With DFT-r2SCAN, we obtain for barium palladium arsenide (BaPd₂As₂) (space group No. 123) a vibrational free energy F_vib at T = 50 K of 20 meV/atom, a vibrational free energy F_vib at T = 100 K of 13 meV/atom, a vibrational free energy F_vib at T = 200 K of -14 meV/atom, a vibrational free energy F_vib at T = 298 K of -54 meV/atom, a vibrational free energy F_vib at T = 600 K of -219 meV/atom and a vibrational free energy F_vib at T = 1000 K of -497 meV/atom.
Calculations on potassium nitrate-IV with DFT-r2SCAN yield a vibrational free energy F_vib at T = 50 K of 90 meV/atom, a vibrational free energy F_vib at T = 100 K of 87 meV/atom, a vibrational free energy F_vib at T = 200 K of 72 meV/atom, a vibrational free energy F_vib at T = 298 K of 50 meV/atom, a vibrational free energy F_vib at T = 600 K of -49 meV/atom and a vibrational free energy F_vib at T = 1000 K of -231 meV/atom.
Calculations on titanium nitride fluoride (space group No. 59) with r2SCAN+rVV10 yield a vibrational free energy F_vib at T = 50 K of 70 meV/atom, a vibrational free energy F_vib at T = 100 K of 68 meV/atom, a vibrational free energy F_vib at T = 200 K of 61 meV/atom, a vibrational free energy F_vib at T = 298 K of 46 meV/atom, a vibrational free energy F_vib at T = 600 K of -35 meV/atom and a vibrational free energy F_vib at T = 1000 K of -198 meV/atom.
Calculations on Ag3CuS2 (space group I41/a) with DFT-r2SCAN yield a vibrational free energy F_vib at T = 50 K of 23 meV/atom, a vibrational free energy F_vib at T = 100 K of 14 meV/atom, a vibrational free energy F_vib at T = 200 K of -17 meV/atom, a vibrational free energy F_vib at T = 298 K of -59 meV/atom, a vibrational free energy F_vib at T = 600 K of -230 meV/atom and a vibrational free energy F_vib at T = 1000 K of -516 meV/atom.
Calculations on lead indium iodide (Pb₂InI₅) (space group No. 140) with r2SCAN+rVV10 yield a vibrational free energy F_vib at T = 50 K of 6 meV/atom, a vibrational free energy F_vib at T = 100 K of -8 meV/atom, a vibrational free energy F_vib at T = 200 K of -54 meV/atom, a vibrational free energy F_vib at T = 298 K of -111 meV/atom, a vibrational free energy F_vib at T = 600 K of -332 meV/atom and a vibrational free energy F_vib at T = 1000 K of -686 meV/atom.
With r2SCAN+rVV10, we obtain for SrTeS3 (space group Pna21) a vibrational free energy F_vib at T = 50 K of 30 meV/atom, a vibrational free energy F_vib at T = 100 K of 25 meV/atom, a vibrational free energy F_vib at T = 200 K of 3 meV/atom, a vibrational free energy F_vib at T = 298 K of -30 meV/atom, a vibrational free energy F_vib at T = 600 K of -174 meV/atom and a vibrational free energy F_vib at T = 1000 K of -423 meV/atom.
With DFT-r2SCAN, we obtain for ordered ZnTe₀.₂Se₀.₈ (space group No. 160) a vibrational free energy F_vib at T = 50 K of 26 meV/atom, a vibrational free energy F_vib at T = 100 K of 21 meV/atom, a vibrational free energy F_vib at T = 200 K of -1 meV/atom, a vibrational free energy F_vib at T = 298 K of -35 meV/atom, a vibrational free energy F_vib at T = 600 K of -181 meV/atom and a vibrational free energy F_vib at T = 1000 K of -435 meV/atom.
Calculations on the Ta-Sn compound TaSn₂ (space group No. 70) with DFT-r2SCAN yield a vibrational free energy F_vib at T = 50 K of 21 meV/atom, a vibrational free energy F_vib at T = 100 K of 15 meV/atom, a vibrational free energy F_vib at T = 200 K of -11 meV/atom, a vibrational free energy F_vib at T = 298 K of -49 meV/atom, a vibrational free energy F_vib at T = 600 K of -208 meV/atom and a vibrational free energy F_vib at T = 1000 K of -480 meV/atom.
Calculations on calcium selenide (CaSe₂) (space group No. 140) with DFT-r2SCAN yield a vibrational free energy F_vib at T = 50 K of 26 meV/atom, a vibrational free energy F_vib at T = 100 K of 21 meV/atom, a vibrational free energy F_vib at T = 200 K of -1 meV/atom, a vibrational free energy F_vib at T = 298 K of -34 meV/atom, a vibrational free energy F_vib at T = 600 K of -180 meV/atom and a vibrational free energy F_vib at T = 1000 K of -432 meV/atom.
With DFT-r2SCAN, we obtain for silver tantalate (space group No. 148) a vibrational free energy F_vib at T = 50 K of 58 meV/atom, a vibrational free energy F_vib at T = 100 K of 54 meV/atom, a vibrational free energy F_vib at T = 200 K of 40 meV/atom, a vibrational free energy F_vib at T = 298 K of 17 meV/atom, a vibrational free energy F_vib at T = 600 K of -91 meV/atom and a vibrational free energy F_vib at T = 1000 K of -290 meV/atom.
Calculations on Mg2C (space group Fm-3m) with DFT-r2SCAN yield a vibrational free energy F_vib at T = 50 K of 64 meV/atom, a vibrational free energy F_vib at T = 100 K of 63 meV/atom, a vibrational free energy F_vib at T = 200 K of 56 meV/atom, a vibrational free energy F_vib at T = 298 K of 42 meV/atom, a vibrational free energy F_vib at T = 600 K of -38 meV/atom and a vibrational free energy F_vib at T = 1000 K of -201 meV/atom.
With DFT-r2SCAN, we obtain for calcium nickel boride (CaNi₄B) (space group No. 191) a vibrational free energy F_vib at T = 50 K of 45 meV/atom, a vibrational free energy F_vib at T = 100 K of 43 meV/atom, a vibrational free energy F_vib at T = 200 K of 30 meV/atom, a vibrational free energy F_vib at T = 298 K of 7 meV/atom, a vibrational free energy F_vib at T = 600 K of -104 meV/atom and a vibrational free energy F_vib at T = 1000 K of -308 meV/atom.